{"formula": "(111) face of bare iridium", "case": "ordered monolayer of the alkyne C8H6 (R-C≡CH → RCC* + ½ H2, R = phenyl), 4.49 molecules/nm², 2 per cell", "xc": "r2SCAN+rVV10 on rev-vdW-DF2 geometries", "remark": "not checked against measurements", "work function of the uncoated surface [eV]": 5.64}
{"formula": "(111) face of bare aluminum", "case": "ordered monolayer of the carboxylic acid C7H6O2 (R-COOH → RCOO* + ½ H2, R = phenyl), 4.15 molecules/nm², 2 per cell", "xc": "optB88-vdW on rev-vdW-DF2 geometries", "remark": "not checked against measurements; noisy by about 0.05 eV", "work function of the uncoated surface [eV]": 4.21}